compound  space group  case  theory  density of states within about 0.4 eV of the Fermi energy [states/eV per atom]
Mg15Y  P-6m2, hexagonal  Zn-on-Mg substitution (site 5 of 5), 1 in 30  HSE06  0.394